Task: estimate the HSE06 (partly with r²SCAN force constants) + T-matrix result for P_C in beta-SiC (charge state +1) (remark: not checked against measurements; the defect's scattering is probably a little low; a weak resonance can come from the cell's size).
Answer: phonon frequency at the scattering resonance 7.3 THz